{"formula": "cubic zinc-blende Al₀.₇₅Sc₀.₂₅N with 12.5% of the cations substituted by La", "case": "stress-free, one quasi-random Al30Sc12La6N48 cell", "xc": "PBEsol", "remark": "not checked against measurements", "lattice constant a [Å]": 4.626}
{"formula": "(Mg, V)-codoped w-AlN with Mg on 25% and V on 12.5% of cation sites", "case": "stress-free, one quasi-random Al30Mg12V6N48 cell", "xc": "r²SCAN+rVV10", "remark": "not checked against measurements", "lattice constant a [Å]": 3.179, "lattice constant c [Å]": 5.022}
{"formula": "polar orthorhombic (Pca21) Hf0.5Zr0.5O2 with Mg on 6.25% of the cation sites and compensating vacancies on 3.12% of the O sites", "case": "stress-free, one quasi-random Hf15Zr15Mg2O62 cell", "xc": "LDA", "remark": "not checked against measurements", "lattice constant a [Å]": 5.167, "lattice constant b [Å]": 5.002, "lattice constant c [Å]": 5.030}
{"formula": "rutile TiO2 with 1 Al for Ti and 1 F for O in 8 formula units", "case": "lowest arrangement found, (110) film clamped to the lattice of MoO2, space group P1, the ideal rutile cell's axes a ≤ b", "xc": "r²SCAN+rVV10", "remark": "not checked against measurements", "lattice constant a [Å]": 4.735, "lattice constant b [Å]": 4.738, "lattice constant c [Å]": 2.781, "volume per formula unit [Å³]": 31.18, "largest deviation of a cell angle from 90° [degrees]": 1.8}